crystal & symmetry & system & functional & remark & result \\
\hline
an isolated pair of neutral Ca and Y atoms & - & lowest electronic state found & scalar-relativistic r²SCAN & - & excitation energy from the lowest to the next electron configuration found at 2.2 Å 0.14 eV; excitation energy from the lowest to the next electron configuration found at 2.4 Å 0.22 eV; excitation energy from the lowest to the next electron configuration found at 2.6 Å 0.36 eV; excitation energy from the lowest to the next electron configuration found at 2.8 Å 0.56 eV \\
clean Ru(0001) & - & surface Ru atom (bonded to 9 Ru, and to N of the adsorbate; 0.1 Å above the adsorbate-free surface's top heavy atom; one of 2 alike) beside the adsorbed product of the step SiMe3(NMe2) → SiMe3* + NMe2*, surface concentration Γ = 0.99 nm⁻² & r²SCAN on r²SCAN+rVV10 geometries & the product may have lower forms & initial-state Bader charge of Ru (no core hole) 0.13 e; Q$_{Bader}$ of Ru (final state, incl. core-hole charge) -0.17 e \\
amorphous SiO$_{2}$ surface bearing 4.1 OH groups per nm² & - & reaction O-H* + Hf(NMe2)4 → O-Hf(NMe2)3* + HNMe2 (Hf(NMe2)4 = tetrakis(dimethylamido)hafnium) at a full inhibitor layer of pivalic acid (bound by tBuCOOH + OH* → C5H9O2* + H2O; 2.8 per nm²), less one molecule per cell,, cell footprint 1.45 nm², gas pressure set to 10 Pa & transition-state theory on r²SCAN+rVV10 & not checked against measurements; from a constrained structure, not a true saddle; one patch of a glass that a learned potential made; the slab has a lower form; the true top may be higher; with estimated vibrations & Arrhenius activation energy of the reaction from the adsorbed state at 250 °C 0.33 eV; log10 of the forward prefactor in s⁻¹ at 250 °C, with the adsorbed state as the initial state 9.9; lg(k/s⁻¹) for the reaction starting from the adsorbed state, 250 °C 6.7; log10 of the reverse rate constant in s⁻¹ at 250 °C -0.8; log10 of the reaction probability per surface collision at 250 °C -4.3 \\
GeSi3 & P-4m2 & La on Si's site, an ordered alloy, on the 2g site with 2 Si + 2 Ge neighbours at a mean 2.38 Å & DD-RSH-CAM & this method missed its lab check & upper limit of the stable charge-state range 1 e; q$_{min}$ (lowest stable charge state) -1 e \\
unsupported 6-cation-layer ZrO$_{2}$ (100) slab cleaved from the monoclinic P21/c phase & - & 2 NH$_{3}$(ads) per side per cell, cell area 28 Å² & r²SCAN+rVV10 & not checked against measurements; sensitive to the arrangement of H & absolute vacuum-level difference between the two surfaces 0.00 eV; ionisation potential shift relative to the clean slab (measured from the bulk valence band maximum, averaged over the two faces) -3.29 eV \\
porous organosilicate glass (SiCOH) with two methyl groups to three Si (modelled as Si27C18O45H54) & - & one Ne atom, at one cell's lowest site, centred 2.69 Å from the nearest atom of the undisturbed glass, closest contact Ne to H 2.75 Å & PBE0-D3(BJ) on r²SCAN+rVV10 geometries & not checked against measurements; the glass is a bond-switching model & incorporation energy E$_{inc}$ (free-gas reference, negative means bound) -0.07 eV \\
an isolated pair of neutral Pd and Re atoms & - & lowest electronic state found, relative to the separate atoms & scalar-relativistic ωB97M-V & not checked against measurements & potential energy of interaction with the atoms 0.9 Å apart 403.7 eV; potential energy of interaction with the atoms 1 Å apart 243.8 eV \\
5-layer stack of MoS2 in AbA CaC AbA BcB CaC stacking & - & site letters run upward through the stack, cations lowercase and anions uppercase & r²SCAN+rVV10 & - & lattice parameter fixed to that of the isolated monolayer 3.171 Å; electrostatic potential difference (vacuum above minus vacuum below) -112.8 mV; vertical 2D polarization (up is positive) -0.999 pC/m \\
amorphous InGaZnO4 (cooled at 270 K/ps) & - & In atom (bonded to 5 O; 2.84 Å from the defect) at an O vacancy holding one H (charge +1; as H on metal; the missing O was bonded to 2 In, 1 Ga and 1 Zn; nearest metals Ga at 1.8 Å, Zn at 2.2 Å, In at 2.6 Å, In at 2.8 Å and Ga at 3.3 Å) & DFT (r2SCAN) & not checked against measurements; a learned potential made the glass; without the cell's charged background, about 0.2 eV higher per unit of positive charge; with the core hole its sign may differ & In 1s XPS binding energy shift (initial-state approximation) referenced to the mean of all In sites in the defect-free film 0.26 eV; initial-state In 1s core-level binding energy shift relative to the same atom in the defect-free structure 0.56 eV \\
wurtzite GaN & - & F$_\text{N}$–V$_\text{Ga}$ complex, charge 0, spin 1/2, about C1 symmetry, nucleus: Ga with 4 N at 1.93 to 1.95 Å, 1.93 Å from the atom with the most spin & hybrid DFT (HSE06) & the isotropic part lacks core polarization & isotropic hyperfine parameter a(⁶⁹Ga) -97.8 MHz; anisotropic part (A∥ − a$_{iso}$)/2 of the ⁶⁹Ga hyperfine interaction 3.74 MHz \\
gaseous W(NtBu)2(NMe2)2 & - & name: bis(tert-butylimido)bis(dimethylamido)tungsten (BTBMW) & ωB97X-D3(BJ) & - & Hirshfeld charge of the tungsten atom 0.65 e; Hirshfeld charge on each tert-butylimido ligand -0.23 e; net charge on each dimethylamido ligand from Hirshfeld population analysis -0.10 e \\
gaseous Ni(CO)2(NMe3) & - & name: dicarbonyl(trimethylamine)nickel & ωB97M-V//ωB97X-D3(BJ) & not checked against measurements; the double hybrid and the other functionals disagree & IE_v 6.81 eV; ionization energy (adiabatic) 6.16 eV \\
amorphous TiO$_{2}$ surface bearing 4.1 OH groups per nm² & - & reaction Ru(C6H6)(chd) → Ru(C6H6)* + chd (Ru(C6H6)(chd) = (benzene)(1,3-cyclohexadiene)ruthenium), slab cell with a surface area of 1.46 nm² & HSE06-D3(BJ)//r²SCAN+rVV10 & not checked against measurements; its electronic state is in doubt; one patch of a glass that a learned potential made; other bonds change too & net reaction energy with reactants and products at infinite separation 1.11 eV \\
the reaction Ir(hfac)* → Ir* + hfac* on Ir(111) & - & hfac: hexafluoroacetylacetonate & rev-vdW-DF2 & this method missed its lab check; the barrier may be too low, as DFT didn't follow the whole path; DFT didn't follow the whole path & activation barrier relative to the adsorbed reactant 1.36 eV \\
Cu replacing one Ni atom at a depth of 0.7 Å in Ni-terminated δ-Ni$_{2}$Si(100) & - & axes chosen so that b < a < c & BEEF-vdW on rescaled rev-vdW-DF2 geometries & the same calculation in rev-vdW-DF2 missed its lab check on pure metals & ΔE$_{seg}$ (this site minus the equivalent site at 3.8 Å depth) -0.43 eV \\
clean TiN(100) & - & reaction aniline → C6H6N* + H* (by C-H scission, on the surface's metal atoms), slab cell with a surface area of 1.16 nm² & optB88-vdW//r²SCAN+rVV10 & not checked against measurements & adsorbed-product state energy with respect to the isolated reactants (with annealing of the surface) -0.39 eV \\
trisilylamine adsorbed on bare NiAl(110) & - & coverage 1.08 per nm², reacted: split into Si3NH7 (on Al and Ni) and 2 × H (on Ni), 2 Si-H bonds opened & r²SCAN+rVV10 & this method missed its lab check; other products may be lower & reaction energy for chemisorption from the gas, with reaction at the surface (negative = exothermic) -2.62 eV \\
a-InGaZnO (In:Ga:Zn = 4:2:3) & - & In atom (with a share of the trapped electrons; neighbours O at 2.08, 2.13, 2.23 and 2.52 Å; nearest metal Ga at 2.69 Å; 1.69 Å from the defect) at an O vacancy (charge 0; the missing O was bonded to 1 In, 1 Ga and 1 Zn; nearest metals Ga at 1.5 Å, In at 1.7 Å, Zn at 2.3 Å, In at 3.2 Å and Zn at 3.4 Å) & DFT (r2SCAN) & not checked against measurements; a learned potential made the glass; with the core hole its sign may differ & In 1s XPS binding energy shift (initial-state approximation) referenced to the mean of all In sites in the defect-free film 0.40 eV; initial-state In 1s core-level binding energy shift relative to the same atom in the defect-free structure 0.60 eV \\
I2* -> 2 I* on Si-terminated TaSi$_{2}$(10$\bar{1}$2) & - & - & optB88-vdW//rev-vdW-DF2 & the same calculation in rev-vdW-DF2 missed its lab check; the saddle is mainly another motion than the bond's breaking & activation barrier relative to the adsorbed reactant 0.03 eV; transition-state energy referenced to the vapor-phase reactant -0.74 eV \\
corundum (Al$_{2}$O$_{3}$) & - & C$_\text{O}$–Si$_\text{Al}$ complex, charge -3, C1 symmetry, local vibrational mode: the 2nd highest of 2 & DFT (r2SCAN) & - & mode kinetic energy fraction on the defect C 0.74; normalized kinetic energy distribution (KED) weight in the mode for a neighboring Al atom 1.87 Å away from the defect's C 0.08; normalized kinetic energy distribution (KED) weight in the mode for a neighboring Al atom 1.89 Å away from the defect's C 0.03; mode kinetic energy fraction on the defect Si 0.03; angle between the c axis and the displacement of the defect C atom 61 deg \\
an O vacancy with added N near the interface of amorphous HfO2 on amorphous InGa3Zn2O8 & - & 0.7 Å into the amorphous InGa3Zn2O8 from interface 1 & hybrid DFT (HSE06) & one site in one model; a nearby site is lower; a lower state of another sort isn't counted; a lower structure may be missing; not checked against measurements & E$_{b}$(N) at E$_{F}$ = E$_{C}$ of a-InGa$_{3}$Zn$_{2}$O$_{8}$ (vs. free N atom, E$_{b}$ > 0 means bound) 3.53 eV \\
reaction Mo(CH2CHCH2)Cp(CO)2* → Mo(cyclo[CCHCHCHCH])(CH2CHCH2)(CO)2* + H* on Mo(110) precovered with 2.9 CH2CHCH2 per nm² & - & lateral cell area: 1.75 nm² & harmonic transition-state theory on optB88-vdW//rev-vdW-DF2 & the same calculation in rev-vdW-DF2 missed its lab check on clean surfaces' barriers; the layer rearranges into a higher form than its reference, and a lower one may exist; the search may have missed a lower arrangement of the layer; may be too fast, as any rise to the separated fragments isn't counted & log10 of the reactive sticking probability at 300 °C, assuming no blocking by the layer 0.0 \\
a-InGaZnO (In:Ga:Zn = 1:1:4) & - & O atom (bonded to 1 Ga and 2 Zn; 3.20 Å from the defect) at an O vacancy (charge +2; the missing O was bonded to 2 In and 2 Zn; nearest metals Zn at 2.4 Å, In at 2.4 Å, In at 2.4 Å, Zn at 2.9 Å and Zn at 3.4 Å) & HSE06 on r²SCAN geometries & such values missed their lab check; a learned potential made the glass; the sign means little, as η is near 1 & NQCC C_Q for ¹⁷O 3.29 MHz \\
initially bare Ni(111), after adsorbing 9.6 H per nm² & - & 0.62 nm² cell & RPBE//r²SCAN+rVV10 & its electronic state is in doubt; r2SCAN+rVV10 missed its lab check on level shifts & WF 5.01 eV; work function change relative to the unmodified surface 0.09 eV \\